Computed values

Sr3MgN [Pm-3m] | HSE12+SOC | lowest zone-centre optic mode frequency (negative when imaginary) 94.18 cm-1